Task: estimate the LAK on r2SCAN geometries result for an H atom (neighbours Zn at 1.54 Å (which has 3 O), In at 2.31 Å (6 O); nearest O at 2.47 and 2.55 Å) at an O vacancy with one H 4.1 Å away (charge 0; as H on metal; the missing O was bonded to 2 In and 1 Zn; the metals nearest to the vacant site are In at 1.8 Å, In at 1.9 Å, Zn at 2.2 Å, Zn at 2.5 Å and In at 3.5 Å) in amorphous InGaZnO4 of low density (5.24 g/cm³) (remark: not checked against measurements; a learned potential made the glass; this form is never the stable one in HSE06).
Answer: isotropic ¹H hyperfine coupling 8.0 MHz, principal ¹H hyperfine value (smallest in size) 7.1 MHz, principal ¹H hyperfine value (middle in size) 7.5 MHz and principal ¹H hyperfine value (largest in size) 9.3 MHz

Q: What does rev-vdW-DF2 give for the reaction MoO2I2* → MoOI2* + O* on Mo(110) precovered with 5.3 I per nm² (1.12 nm² cell) (remark: the barrier may be too high, as the path starts above the reactants' lowest state; the layer rearranges into a higher form than its reference, and a lower one may exist)?
A: The Mo-O distance in the transition state (breaking bond) is 2.50 Å, the magnitude of the transition state's imaginary frequency (rigid slab) is 89 cm-1, the net Bader charge on the adsorbate in the transition state is -2.23 e and the zero-point correction to the forward barrier is -0.02 eV.

Q: What does BEEF-vdW on rev-vdW-DF2 geometries give for an ordered monolayer of the alcohol C10H5F17O (R-OH → RO* + H*, R = 1H,1H,2H,2H-perfluorodecyl, H* on a surface anion) on pristine α-Al$_2$O$_3$(1$\bar{1}$02) (remark: not checked against measurements; a small difference, which magnifies errors)?
A: The reaction energy per added molecule (on going from 2.05 to 2.74 per nm², negative if favourable) is -1.9 eV and the reaction energy per added molecule (on going from 2.74 to 3.08 per nm², negative if favourable) is -3.1 eV.

Task: estimate the r2SCAN+rVV10//rev-vdW-DF2 result for the reaction Hf(N(CH3)2)3(Cp)* → Hf(cyclo[CCHCHCHCH])(N(CH3)2)3* + H* on Hf/N-terminated HfN(100) (remark: this method puts whole depositions too far uphill; an adsorbate's ring lies on the surface, and has nearly left its metal).
Answer: reaction energy (each species adsorbed separately) -1.48 eV

Task: estimate the r2SCAN+rVV10 result for Hf$_{0.5}$Zr$_{0.5}$O$_2$ in the tetragonal P42/nmc structure with Gd replacing 12.5% of the cations, charge-balanced by vacancies on 3.12% of the O sites (lattice-matched to the polar phase's (001) plane under 0% biaxial strain, own minimum-energy orientation, cation disorder from a single Hf$_{14}$Zr$_{14}$Gd$_4$O$_{62}$ SQS) (remark: this method missed its lab check; the tetragonal cell is distorted, and is tetragonal only on average).
Answer: energy relative to the polar Pca21 film -7.3 meV per formula unit

Task: estimate the optB88-vdW//rev-vdW-DF2 result for the reaction Rh(acac)(cod)* → Rh(CH3C(O)CHC(CH2)O)(cod)* + H* on Rh(211) precovered with 4.5 Si per nm² (1.78 nm² cell, acac: acetylacetonate, cod: 1,5-cyclooctadiene) (remark: the same calculation in rev-vdW-DF2 missed its lab check on clean surfaces' barriers).
Answer: activation barrier from the adsorbed reactant 0.74 eV and energy of the transition state relative to the gas-phase reactant -2.46 eV

Task: estimate the r2SCAN+rVV10 result for the reaction Ta(NMe2)5 → Ta(NMe2)4* + NMe2* (dissociative adsorption) on bare wurtzite ZnO(10-10) (1.34 nm² cell) (remark: this method missed its lab check on barriers; a lower path may exist; crowded by its periodic images).
Answer: activation barrier (from the adsorbed state) 0.61 eV, transition-state energy (relative to the separated reactants) -1.89 eV, reverse barrier 1.10 eV and overall barrier (largest rise from any state to a later one) 0.61 eV

Q: What does HSE06-D3(BJ)//r2SCAN+rVV10 give for the reaction O-H* + GaBr3 → O-GaBr2* + HBr (first ligand exchange) on hydroxylated β-Ga$_2$O$_3$(010) with 5.8 terminal and 5.8 bridging OH/nm² (lateral cell area of 1.37 nm²) (remark: r2SCAN+rVV10 missed its lab check on barriers; a lower path may exist; the path ends above the lowest product, and the step's own rise may be far lower; the saddle may be that of another motion)?
A: The overall barrier (largest rise from any state to a later one, desorption included) is 1.33 eV.

Task: estimate the rev-vdW-DF2 result for subsurface interstitial O under the Ru(10-11) surface (1.5 O atoms/nm², most stable site 2.15 to 4.3 Å deep).
Answer: largest displacement of a host atom 0.39 Å and strain energy of the host lattice 2.00 eV

Task: estimate the HSE06-D3(BJ)//r2SCAN+rVV10 result for the reaction O-Zr(NMe2)3* + H2S → O-Zr(NMe2)2(SH)* + HNMe2 (co-reactant's ligand exchange; following O-H* + Zr(NMe2)4 → O-Zr(NMe2)3* + HNMe2; the grafted Zr is bonded to one O and one OH of the surface) on (101)-oriented alpha-cristobalite SiO$_2$ with a silanol number of 4.9 OH/nm2 (all single silanols) (lateral cell size 1.63 nm²) (remark: not checked against measurements; the starting surface has a lower form).
Answer: adsorption energy before reaction (negative if bound) -0.52 eV, reaction energy (from the separated reactants to the separated products) -0.19 eV, reaction energy (from the separated reactants to the separated products, at the best site found) -0.57 eV, reaction energy (from the separated reactants to the adsorbed products, before desorption) -1.11 eV and desorption energy of the gaseous product 0.92 eV

Task: estimate the r2SCAN with semicore states result for an O atom (bonded to 2 In and 2 Zn at 1.94 to 2.45 Å) in amorphous phase of In-Ga-Zn-O with 3:1:1 cation stoichiometry (pristine, quenched model 6) (remark: such values missed their lab check; a learned potential made the glass; the sign means little, as η is near 1).
Answer: quadrupole coupling C_Q of ¹⁷O -3.66 MHz

Q: What does harmonic transition-state theory on optB88-vdW//rev-vdW-DF2 give for the reaction Mo((CH3)3CN)2(N(CH3)2)2* → Mo((CH3)3CN)2(N(CH3)2)* + N(CH3)2* on Si-terminated tetragonal MoSi2(112) precovered with 4.8 H per nm² (1.65 nm² cell) (remark: the same calculation in rev-vdW-DF2 missed its lab check on clean surfaces' barriers; may be too fast, as any rise to the separated fragments isn't counted)?
A: The log10 of the forward rate constant in s⁻¹ (200 °C) is 10.4, the log10 of the forward rate constant in s⁻¹ (300 °C) is 10.9, the log10 of the forward rate constant in s⁻¹ (400 °C) is 11.3 and the log10 of the reaction probability per collision from the gas (300 °C, if the layer doesn't block it) is 0.0.